First-principles data

* CuB₂C₈N₈, 2D sheet: PET-OMat-S (machine-learned potential) formation energy 0.24 eV per atom
* Cs₂InCrI₂Cl₄ (I4/mmm, tetragonal): LDA (remark: doubtful: it includes the strain energy of another functional's geometry) formation energy -1.46 eV per atom
* Ca₄Pd₃AuAl₄Ge₄ (R3m, rhombohedral): r2SCAN formation energy -0.63 eV per atom
* CuMnTe2 (P-4m2): PBEsol formation energy 0.03 eV per atom
* ordered Ba₀.₅Sr₀.₅PtSn₃ (Amm2, orthorhombic): r2SCAN formation energy -0.69 eV per atom
* SnTaVS₆ (Cm, monoclinic): r2SCAN+D3(BJ) formation energy -0.97 eV per atom
* TaNbC2 (P4/nmm): r2SCAN+SOC (remark: doubtful: it includes the strain energy of another functional's geometry) formation energy -0.72 eV per atom
* RbLi₂F₃ (I4/mmm, tetragonal): PBEsol formation energy -2.85 eV per atom
* NaAuCo₂O₄ (C2/m, monoclinic): r2SCAN+rVV10 (remark: doubtful: it includes the strain energy of another functional's geometry) formation energy -1.19 eV per atom
* Bi₂Si₃S₉ (P6₃/m, hexagonal): LDA (remark: doubtful: it includes the strain energy of another functional's geometry) formation energy -0.51 eV per atom
* Fe₃Co₅Ni₂ (Cm, monoclinic): r2SCAN (remark: doubtful: it includes the strain energy of another functional's geometry) formation energy 0.04 eV per atom
* Sr3Co2O4Cl2 (I4/mmm): r2SCAN+rVV10 (remark: doubtful: it includes the strain energy of another functional's geometry) formation energy -2.33 eV per atom
* MnCo₈ (I4/mmm, tetragonal): HSE06 (remark: doubtful: it includes the strain energy of another functional's geometry) formation energy -0.13 eV per atom
* V2CrS6 (C2/m): r2SCAN+D3(BJ) formation energy -1.00 eV per atom
* Hf4AlP (I422): PBEsol formation energy -0.72 eV per atom
* Hf₅Al (P-62m, hexagonal): PET-OMAD-S (machine-learned potential) formation energy -0.12 eV per atom